Crystal & Case & Functional & Remark & Ga 2p core-level shift (CLS) from the mean Ga binding energy in the pristine film [eV] \\
\hline
InGaZnO$_4$ (amorphous, quench rate = 270 K/ps) & Ga atom (with a share of the trapped electrons; neighbours O at 1.92, 1.93, 1.93 and 1.98 Å; nearest metal Ga at 2.78 Å; 1.87 Å from the defect) at an O vacancy (charge 0; the missing O was bonded to 1 In, 1 Ga and 2 Zn; nearest metals Zn at 1.8 Å, Ga at 1.9 Å, In at 2.0 Å, Zn at 2.5 Å and Zn at 3.7 Å) & LAK ΔSCF on r2SCAN geometries & not checked against measurements; a learned potential made the glass & -0.38 \\